DFT-r2SCAN predicts that a substitutional Pt impurity at the Pd site (next to 6 Cd and 3 Gd) in GdPdCd (space group P31m) (1 in 9) (remark: doubtful: it includes the strain energy of another functional's geometry) has a substitutional energy of -0.48 eV.
DFT-PBEsol gives a substitutional As impurity at the Se site in Hg4SSe2Te (space group Pmm2) (1 in 8) a substitutional energy of 0.99 eV.
MACE-MPA-0 (machine-learned potential) gives a substitutional Hg impurity at the Al site in Zr5AlSb3 (space group P63/mcm) (1 in 4) a substitutional energy of 0.84 eV.
DFT-HSE06 predicts that a substitutional Sn impurity at the Pd site in Pd6S (space group P-31c) (1 in 36) (remark: doubtful: it includes the strain energy of another functional's geometry) has a substitutional energy of -0.97 eV.
BEEF-vdW gives a substitutional In impurity at the Fe site in Rb2FeSe2O6 (space group R-3m) (1 in 4) (remark: doubtful: it includes the strain energy of another functional's geometry) a substitutional energy of 0.01 eV.
DFT-HSE06 gives a substitutional In impurity at the Mg site in Mg3RhPd2Ga3 (space group P-62m) (1 in 9) a substitutional energy of 0.34 eV.
DFT-PBEsol gives a substitutional Al impurity at the Co site (site 1 of 3) in RhCo7 (space group P-6m2) (1 in 21) a substitutional energy of -1.02 eV.
DFT-HSE06 predicts that a substitutional Ba impurity at the W site in WAl5 (space group P6322) (1 in 8) has a substitutional energy of 6.19 eV.
vdW-DF-cx predicts that Cd substituting for In (site 2 of 3) in ZnIn3AsSe4 (space group P1) (1 in 12) (remark: doubtful: it includes the strain energy of another functional's geometry) has a substitutional energy of 1.04 eV.
DFT-r2SCAN predicts that Cu substituting for Fe in Fe2MnSnN (space group P4/mmm) (1 in 12) (remark: doubtful) has a substitutional energy of 0.30 eV.
DFT-PBEsol gives a substitutional Cd impurity at the Ti site in B1 TiC (1 in 16) a substitutional energy of 7.54 eV.
DFT-r2SCAN predicts that Sc substituting for Ni in Ni3In (space group Pm-3m) (1 in 24) has a substitutional energy of -0.62 eV.